Calculated properties

r²SCAN + spin-orbit coupling run on Sc2Te3 (space group P-31c) (remark: The undoped crystal's own electrons and holes change the coefficient by 10 μV/K or more up to 10¹⁸ per cm³ at 300 K, up to 10¹⁹ at 600 K and up to 10²⁰ at 900 K, and the second set's often at heavier doping and lower temperature too. Those values hang on the gap, and on giving electrons and holes the same relaxation time. r2SCAN usually makes a gap too narrow. HSE06 gives these bands a gap of 0.54 eV) finished: undoped conductivity over relaxation time (300 K) = 0.082 ×10¹⁸ per Ω m s, undoped conductivity over relaxation time (600 K) = 1.3 ×10¹⁸ per Ω m s, undoped conductivity over relaxation time (900 K) = 3.9 ×10¹⁸ per Ω m s
HSE06 + spin-orbit coupling run on Ag2GeF6 (space group P21/c), electrons finished: Seebeck coefficient at 900 K (doping 1e+18 per cm³) = -546 μV/K, Seebeck coefficient at 900 K (doping 1e+19 per cm³) = -349 μV/K, Seebeck coefficient at 900 K (doping 1e+20 per cm³) = -165 μV/K
r²SCAN+rVV10 run on bismuth selenide (space group P2_1/m, no. 11) finished: vibrational free energy (50 K) = 17 meV/atom, vibrational free energy (100 K) = 8 meV/atom, vibrational free energy (200 K) = -23 meV/atom, vibrational free energy (298 K) = -66 meV/atom, vibrational free energy (600 K) = -242 meV/atom, vibrational free energy (1000 K) = -536 meV/atom
r²SCAN run on DyRh2Si2 (space group I4/mmm, no. 139) finished: resistivity at 300 K = 18 μΩ cm
r²SCAN run on ZrAl8C7 (space group R-3m, no. 166) finished: rms displacement along one axis at 298 K (Zr) = 0.063 Å, rms displacement along one axis at 298 K (Al) = 0.064 Å, rms displacement along one axis at 298 K (C) = 0.063 Å
r²SCAN+rVV10 run on ordered CdSnAs0.5P1.5 (space group C2, no. 5), for T = 300 K finished: frequency below which heat is carried (50%) = 34 cm-1, frequency below which heat is carried (90%) = 79 cm-1
r²SCAN run on CuAu-I ordered InGaAs2 (space group P-4m2) finished: band edge's slope at 300 K (valence edge at a fixed lattice) = 0.12 meV/K, band edge's zero point shift (valence edge at a fixed lattice) = 16 meV, band edge's shift at 300 K (valence edge at a fixed lattice) = 41 meV
r²SCAN run on Ca3Al3SbSi2O14 (space group P321, no. 150) (remark: signs depend on the cell's orientation) finished: ions' part of the Pockels coefficient (r11) = 0.82 pm/V, ions' part of the Pockels coefficient (r41) = 0.32 pm/V
r²SCAN run on SrSnS3 (space group Pnma, no. 62), for T = 300 K finished: median speed (heat carriers along the best direction) = 1.8 km/s, median lifetime (heat carriers along the best direction) = 5.8 ps
r²SCAN run on V4Al3 (space group I4/mmm, no. 139) finished: plasma energy = 4.0 eV, root mean square Fermi speed = 0.41 ×10⁶ m/s, coupling weighted logarithmic mean phonon energy = 28 meV, coupling weighted root mean square phonon energy = 30 meV, lambda times mean square phonon energy = 280 meV², phonon energy below which half of lambda lies = 30 meV
r²SCAN+rVV10 run on CdInPSe (space group R3m), at 300 K finished: lattice thermal conductivity = 9.7 W/(m K), isotopically pure lattice thermal conductivity = 9.8 W/(m K), lattice thermal conductivity in 100 nm grains = 4.4 W/(m K), lattice thermal diffusivity = 6.7 mm²/s, isochoric heat capacity = 1.44 MJ/(m³ K), heat capacity weighted anharmonic linewidth percent of frequency = 1.5
GGA-PBEsol run on Ti4CN3 (space group P2/c) finished: superconducting gap = 0.48 meV, gap spread = 46 %, London penetration depth = 44 nm, coherence length = 160 nm, Sommerfeld coefficient with phonon enhancement = 10 mJ/(K² mol of formula units), states of both spins at Fermi level = 0.37 per eV per atom
HSE06 + spin-orbit coupling run on AgSeF5 (space group Cc, no. 9), positive charge carriers (holes) (remark: The holes are so heavy that they may hop rather than move in bands, which the calculation assumes) finished: Seebeck coefficient at 900 K (doping 1e+18 per cm³) = 844 μV/K, Seebeck coefficient at 900 K (doping 1e+19 per cm³) = 646 μV/K, Seebeck coefficient at 900 K (doping 1e+20 per cm³) = 447 μV/K, Seebeck coefficient at 900 K (doping 1e+21 per cm³) = 246 μV/K
r²SCAN run on BeCN2 (space group I-4m2, no. 119) finished: vibrational free energy (50 K) = 131 meV/atom, vibrational free energy (100 K) = 130 meV/atom, vibrational free energy (200 K) = 127 meV/atom, vibrational free energy (298 K) = 119 meV/atom, vibrational free energy (600 K) = 69 meV/atom, vibrational free energy (1000 K) = -44 meV/atom
r²SCAN+U run on BaMn2V2O8 (space group I4_1/acd, no. 142), for T = 600 K finished: median free path (heat carriers) = 5.9 nm, median speed (heat carriers) = 2.1 km/s, median lifetime (heat carriers) = 2.4 ps
r²SCAN+U run on YCrTeO6 (space group P-31c, no. 163) finished: mean phonon frequency (Y) = 170 cm-1, mean phonon frequency (Cr) = 332 cm-1, mean phonon frequency (Te) = 262 cm-1, mean phonon frequency (O) = 471 cm-1
r²SCAN+U run on MnTi2(PO4)3 (space group R-3c, no. 167) (remark: has imaginary modes; without LO-TO splitting) finished: highest zone-center phonon = 1071 cm-1
r²SCAN + spin-orbit coupling run on Sr2Bi2O2S3 (space group C2/m, no. 12), conduction-band electrons finished: highest power factor over relaxation time (300 K) = 13 ×10¹⁰ W/(m K² s), highest power factor over relaxation time (600 K) = 26 ×10¹⁰ W/(m K² s), highest power factor over relaxation time (900 K) = 36 ×10¹⁰ W/(m K² s)
r²SCAN run on K3Ta3O6(BO3)2 (space group P-62m) (remark: signs depend on the cell's orientation) finished: ions' part of the Pockels coefficient (r11) = -0.62 pm/V
r²SCAN run on La4CuO7 (space group C2/m, no. 12) finished: thermal expansion at 300 K (a) = 9.2 ppm/K, thermal expansion at 300 K (b) = 10.1 ppm/K, thermal expansion at 300 K (c) = 16.0 ppm/K
r²SCAN run on YAl2N3 (space group Cmc21) finished: nearest neighbours (Al–N) = 1.87 Å, nearest neighbours (Y–N) = 2.26 Å
r²SCAN run on chrome carbide (space group Pnma, no. 62) finished: magnetic moment = 0.0 μB/atom
r²SCAN+rVV10 run on Ge2P2S6 (space group Pc, no. 7) finished: spontaneous polarisation = 45.6 μC/cm², switching barrier upper bound = 51.6 meV/atom, polar well depth upper bound = 11.4 meV/atom, ideal switching field upper bound = 32.4 MV/cm, non-polar reference's energy above the crystal = 11.4 meV/atom
r²SCAN+rVV10 run on CuIn5Se8 (space group F-43m, no. 216), for T = 300 K finished: frequency below which heat is carried (50%) = 24 cm-1, frequency below which heat is carried (90%) = 68 cm-1
r²SCAN + spin-orbit coupling run on Ba2MgP2 (space group Ibam, no. 72), conduction-band electrons (remark: The undoped crystal's own electrons and holes change the coefficient by 10 μV/K or more up to 10¹⁸ per cm³ at 900 K, and the second set's often at heavier doping and lower temperature too. Those values hang on the gap, and on giving electrons and holes the same relaxation time. r2SCAN usually makes a gap too narrow. HSE06 gives these bands a gap of 1.27 eV) finished: Seebeck coefficient at 300 K (doping 1e+18 per cm³) = -386 μV/K, Seebeck coefficient at 300 K (doping 1e+19 per cm³) = -197 μV/K, Seebeck coefficient at 300 K (doping 1e+20 per cm³) = -61 μV/K, Seebeck coefficient at 300 K (doping 1e+21 per cm³) = -40 μV/K
r²SCAN + spin-orbit coupling run on orthorhombic silicon phosphide, conduction-band electrons finished: Seebeck coefficient at 900 K (doping 1e+18 per cm³) = -726 μV/K, Seebeck coefficient at 900 K (doping 1e+19 per cm³) = -528 μV/K, Seebeck coefficient at 900 K (doping 1e+20 per cm³) = -332 μV/K, Seebeck coefficient at 900 K (doping 1e+21 per cm³) = -152 μV/K
HSE06 + spin-orbit coupling run on CsC4O3N2H4I (space group P-1, no. 2), conduction-band electrons (remark: The electrons are so heavy that they may hop rather than move in bands, which the calculation assumes) finished: Seebeck coefficient at 600 K (doping 1e+18 per cm³) = -731 μV/K, Seebeck coefficient at 600 K (doping 1e+19 per cm³) = -532 μV/K, Seebeck coefficient at 600 K (doping 1e+20 per cm³) = -333 μV/K, Seebeck coefficient at 600 K (doping 1e+21 per cm³) = -130 μV/K
HSE06 + spin-orbit coupling run on AgTeSe3 (space group C2/m), electrons finished: Seebeck coefficient at 600 K (doping 1e+18 per cm³) = -119 μV/K, Seebeck coefficient at 600 K (doping 1e+19 per cm³) = -185 μV/K, Seebeck coefficient at 600 K (doping 1e+20 per cm³) = -127 μV/K, Seebeck coefficient at 600 K (doping 1e+21 per cm³) = -34 μV/K
r²SCAN+rVV10 run on La5CuBi3 (space group P6_3/mcm, no. 193) finished: mean on site force constant (La) = 69 N/m, mean on site force constant (Cu) = 37 N/m, mean on site force constant (Bi) = 75 N/m
HSE06 + spin-orbit coupling run on orthorhombic germanium monosulfide finished: undoped conductivity over relaxation time (a, 900 K) = 0.00059 ×10¹⁸ per Ω m s, undoped conductivity over relaxation time (b, 900 K) = 0.00030 ×10¹⁸ per Ω m s, undoped conductivity over relaxation time (c, 900 K) = 0.00039 ×10¹⁸ per Ω m s
r²SCAN run on Ba5Ti2N6 (space group P-1, no. 2), for T = 600 K finished: frequency below which heat is carried (50%) = 39 cm-1, frequency below which heat is carried (90%) = 381 cm-1
r²SCAN run on ScZr3Sb2 (space group I4mm) finished: vibrational free energy (50 K) = 28 meV/atom, vibrational free energy (100 K) = 24 meV/atom, vibrational free energy (200 K) = 3 meV/atom, vibrational free energy (298 K) = -28 meV/atom, vibrational free energy (600 K) = -168 meV/atom, vibrational free energy (1000 K) = -413 meV/atom